[r2SCAN+rVV10] α-cristobalite SiO₂(101) with a single-silanol density of 4.9 nm⁻², band of the symmetric C-H stretch of CH3 bonded to Si (3 modes per cell) at the reacting site before the step O-SiMe3* + SiH2Cl2 → O-SiH2Cl* + SiMe3Cl (earlier: SiMe3(NMe2) binds at O-H and loses NMe2 as HNMe2), supercell cross-section 1.6 nm² (remark: not checked against measurements): infrared intensity I_⊥ (per cell, field perpendicular to the surface plane) = 2.2 km/mol